Calculated properties

TMS-functionalized α-cristobalite SiO2(101) with 2.4 O-TMS and 2.4 OH per nm², O atom (in a molecule with no bond to the surface; bonded to C and Si; one of 3 alike) of intact adsorbed SiPh(OMe)3, adsorbed at a surface density of 0.61 × 10¹⁴ per cm²; PBEsol ΔSCF on r²SCAN+rVV10 geometries (remark: not checked against measurements; one of several forms of this termination); core-level O 1s binding-energy shift (relative to O bonded to C and Si in gaseous SiPh(OMe)3): -0.41 eV
In-Ga-Zn oxide (amorphous, 1:1:2 metal atomic ratio), O atom (of a hydroxyl; neighbours Zn at 1.98 Å (which has 4 O), In at 2.27 Å (5 O), In at 2.31 Å (5 O); H at 0.988 Å; 0.99 Å from the defect) at two interstitial H from a split H2 (charge 0; as one H on metal and a hydroxyl; the metals nearest to either H are Zn at 1.6 Å, Zn at 2.5 Å, In at 2.6 Å, In at 2.6 Å and In at 2.8 Å); LAK ΔSCF on r²SCAN geometries (remark: a learned potential made the glass); O 1s chemical shift in binding energy, referenced to the average of all O sites in the defect-free film: 1.10 eV
cubic Y2O3 [Ia-3], Ge on Y's site next to Zr on Y's site, charge -2, on the Y site with 6 O at 2.25 to 2.33 Å and the Y site with 6 O at 2.28 Å, atom: O with 1 Zr at 1.97 Å and 2 Y at 2.21 to 2.32 Å, 2.0 Å from the defect; HSE06 ΔSCF on r²SCAN geometries (remark: such values missed their lab check); O 1s BE shift vs. pristine crystal: -0.96 eV
amorphous HfO2 film on amorphous InGaZn4O7, O atom (bonded to 4 Hf at 2.01 to 2.80 Å; 2.6 Å into the amorphous HfO2 from the interface) in a stack; r²SCAN ΔSCF on HSE06 geometries (remark: atoms' shifts narrowly missed their lab check; one small model of the interface); core-level shift (CLS) of O 1s from its mean binding energy at interior sites of the amorphous HfO2: -0.28 eV
gallium zinc oxide (amorphous, 2 Ga per 1 Zn), O atom (of a hydroxyl; neighbours Ga at 1.92 Å (which has 4 O), Ga at 1.94 Å (5 O); H at 0.990 Å; 0.99 Å from the defect) at interstitial H (charge +1; as a hydroxyl; nearest metals Ga at 2.4 Å, Ga at 2.4 Å, Ga at 2.6 Å, Ga at 2.9 Å and Ga at 2.9 Å); HSE06 ΔSCF on r²SCAN geometries (remark: a learned potential made the glass; includes a lasting rearrangement of the glass; without the cell's charged background, about 0.2 eV higher per unit of positive charge); O 1s chemical shift in binding energy, referenced to the average of all O sites in the defect-free film: 1.43 eV
ordered Hf0.5Zr0.5O2 [Pc, monoclinic], O–Ta complex (O_i–Ta_Hf), polar orthorhombic phase, Hf and Zr in alternate (001) planes, charge +1, on the O site with 2 Zr at 2.04 to 2.16 Å and 1 Hf at 2.13 Å, atom: O with 1 O at 1.45 Å, 2 Zr at 2.10 to 2.14 Å and 1 Hf at 2.70 Å, part of the defect; r²SCAN ΔSCF (remark: such values missed their lab check); ΔE_B(O 1s) relative to the perfect-crystal O site average: 2.41 eV; initial-state O 1s binding-energy shift with respect to the O site average in the pristine crystal: 2.36 eV; final-state contribution to the O 1s core-level shift relative to the average over O sites in the perfect crystal: 0.05 eV
In-Ga-Zn oxide (amorphous, 5:1:6 metal atomic ratio), O atom (neighbours Zn at 1.98 Å (which has 4 O), Zn at 1.98 Å (4 O), Zn at 2.07 Å (4 O), In at 2.17 Å (5 O); 2.45 Å from the defect) at an O vacancy holding one H (charge +1; as H on metal; the missing O was bonded to 2 In and 2 Zn; nearest metals In at 1.8 Å, In at 2.1 Å, Zn at 2.4 Å, Zn at 2.7 Å and Zn at 2.9 Å); r²SCAN ΔSCF (remark: not checked against measurements; a learned potential made the glass; includes a lasting rearrangement of the glass; without the cell's charged background, about 0.2 eV higher per unit of positive charge); O 1s chemical shift in binding energy, referenced to the average of all O sites in the defect-free film: 0.76 eV
amorphous Al2O3 on amorphous InGaZnO4, O atom (bonded to 3 Al at 1.75 to 2.02 Å; 2.8 Å from the defect's centre; 3.1 Å into the amorphous Al2O3 from the interface) at an O vacancy (charge 0; 2.0 Å into the amorphous Al2O3 from the interface) in a stack; PBEsol ΔSCF on HSE06 geometries (remark: atoms' shifts narrowly missed their lab check; one small model of the interface; includes a wider rearrangement of the stack; not converged with the cell's size); ΔBE(O 1s) vs. the interior mean of defect-free amorphous Al2O3: 0.04 eV; O 1s core-level shift in the initial-state approximation, relative to the average for atoms inside the amorphous Al2O3 in the absence of the defect: 0.27 eV